DFT results

Q: What does HSE06 (VASP, unrelaxed, k points: 2) give for Ga-doped a-Ti0.50(Si,Ge)0.50/Si0.5Ge0.5 contact sample 4 (dopant on Si site 1, plane 3, coordination: 3 Ge + 1 Si)?
A: The segregation energy from the bulk is -0.76 eV and the shift of the electron barrier is 0.428 eV.

Task: estimate the r2SCAN (our DFT code, on VASP's structure, spin orbit: False) result for Sb substituting for Si in plane 4 (site 1, 4 Si neighbors) at the a-Mo0.33Si0.67/Si interface, sample 2.
Answer: segregation energy from the bulk -0.5 eV and shift of the electron barrier -0.747 eV

Task: estimate the the mean of r2SCAN and BEEF-vdW result for oxygen adsorbed on a single atomic layer of rhodium on ruthenium (0001) after a dose of 100 langmuir of O2 at 600 kelvin (remark: a bulk oxide is more stable).
Answer: adsorption energy of the last O atoms -1.01 eV and mean O adsorption energy -1.63 eV

Q: What does r2SCAN (CP2K, on a learned potential's structure, mesh ang: 28, transmission mesh ang: 130) give for a 2× Mo Σ5(310) grain-boundary supercell with C inserted interstitially at site 1?
A: The specific resistance is 0.975 fΩ m².

Q: What does HSE06 (VASP, on a learned potential's structure) give for Si migration along O-Si⁴⁺-O in amorphous SiO2 (model A, around site 30, Si-O-Si angles 127° and 132°)?
A: The energy change in the hop is 1.50 eV.

Q: What does the mean of r2SCAN and BEEF-vdW give for O2 on O-precovered Rh(111) (θ_O = 3/8 ML, O away from the pair)?
A: The O2 dissociation barrier is 0.00 eV, the O2 dissociative adsorption energy is -2.21 eV and the work function before O2 arrives is 6.16 eV.

Task: estimate the CCSD(T) at the basis limit result for the insertion of SiHF into H3Si-SiH3.
Answer: insertion barrier 29.22 kJ/mol, reaction energy -179.28 kJ/mol and singlet-triplet gap of the attacker 167.30 kJ/mol

Task: estimate the HSE06 (CP2K, on a learned potential's structure, spin orbit: False) result for an elementary germanium jump along O–Si⁴⁺–O in the amorphous SiO2 network (model A, around site 30, intertetrahedral Si–O–Si angles 127° and 132°).
Answer: energy change in the hop 1.42 eV

Task: estimate the HSE06 hybrid DFT result for B migrating via a 119° Si⁴⁺-O-Si⁴⁺ linkage (across linkage 1) in model A of the amorphous SiO2 network.
Answer: migration barrier 0.9 eV

Q: What does BEEF-vdW (VASP, free layers: 2, k points: 12, layers: 4) give for oxygen on a monolayer of Ni on Co(0001) at +1.5% strain?
A: The O adsorption energy at 1/4 ML is -2.04 eV and the change in work function at 1/4 ML is 0.95 eV.

Task: estimate the r2SCAN meta-GGA result for S for Si in plane 3 (site 2, with 1 Ge and 3 Si as neighbours) at a contact of amorphous Ti0.50(Si,Ge)0.50 on Si0.5Ge0.5, sample 13.
Answer: volume added by the dopant 5.51 Å³, energy left once the dopant is taken out 0.00098 eV and volume change left once the dopant is taken out, in size 0.10 Å³

Task: estimate the LDA (Quantum ESPRESSO, on a learned potential's structure, mesh ang: 32) result for the Ru(10-11) GB with C_i at site 1.
Answer: segregation energy per defect -0.62 eV and boundary energy -0.12 J/m²

Q: What does ωB97M-V (PySCF) give for H3Ge-OH bond activation by insertion of Al(CH3)?
A: The binding energy of the complex is 42.43 kJ/mol.

Q: What does r2SCAN (VASP, relaxed, force limit: 0.01) give for the S-doped a-Ti0.50Si0.50/Si contact (wide-cell sample 8, dopant on Si site 6 in plane 4, with 4 Si neighbors)?
A: The segregation energy from the bulk is -1.38 eV, the shift of the electron barrier is -0.429 eV and the volume added by the dopant is 4.07 Å³.

Q: What does CCSD(T) at the basis limit give for the insertion of BF into H3Si-Br?
A: The insertion barrier is 51.91 kJ/mol and the reaction energy is -164.54 kJ/mol.

Task: estimate the r2SCAN meta-GGA result for the Σ3(112) grain boundary of molybdenum with solute O in interstice 1.
Answer: segregation energy per defect -1.82 eV, boundary energy -1.72 J/m² and excess volume 0.594 Å

Q: What does HSE06 + SOC give for P for Si in the film (site 3, with 3 Ti, 1 Ge and 2 Si as neighbours) at a contact of amorphous Ti0.50(Si,Ge)0.50 on Si0.5Ge0.5, sample 17?
A: The segregation energy from the bulk is -1.07 eV and the shift of the electron barrier is 0.004 eV.

Q: What does r2SCAN meta-GGA give for Sn substituting for Si in plane 3 (site 1, 4 Si neighbors) at the a-Ti0.50Si0.50/Si interface, sample 11?
A: The volume added by the dopant is 7.40 Å³, the energy left once the dopant is taken out is -6e-05 eV and the volume change left once the dopant is taken out, in size is 0.084 Å³.

Q: What does HSE06 (our DFT code, on a learned potential's structure, coarse mesh) give for the W Σ9(114) grain boundary (structure 2) with substitutional Cl at the loose site?
A: The segregation energy per defect is -2.66 eV.

Q: What does a tunnelling model on HSE06 + SOC give for substitutional As on the Si site (site 1, 4 Ti and 3 Ge neighbors) in the amorphous Ti0.62(Si,Ge)0.38 contact film on Si0.5Ge0.5 (sample 3)?
A: The log10 of the contact resistivity in Ω cm² is -8.76.

Q: What does LDA (CP2K, on a learned potential's structure, transmission mesh ang: 130) give for the Mo Σ5(310) grain boundary with substitutional S at the tight site?
A: The specific resistance is 1.321 fΩ m².

Task: estimate the r2SCAN (VASP, free layers: 2, k points: 12, layers: 4) result for an oxygen adlayer on a Re(0001) slab strained by +5%.
Answer: O adsorption energy at 1/4 ML -4.05 eV, O adsorption energy from 1/4 to 1/2 ML -3.90 eV and O adsorption energy from 1/2 to 1 ML -3.37 eV

Task: estimate the HSE06 (VASP, unrelaxed) result for P substituting for Si in plane 3 (site 1, 4 Si neighbors) at the a-Co0.50Si0.50/Si interface, sample 2.
Answer: segregation energy from the bulk -0.9 eV and shift of the electron barrier -0.930 eV

Task: estimate the kinetic Monte Carlo on BEEF-vdW (VASP, lattice side: 96, runs: 32) result for O/Zr(0001) after exposure to 42 L of O2 at 300 K.
Answer: oxygen coverage 0.99 ML